With DFT (PBE), we obtain for MgGa2P2 (R-3m) (on the lattice of MgGa2As2) a ⟨dNN⟩ of 2.581 Å and an average distance from the P site to its 6 nearest neighbors of 2.688 Å.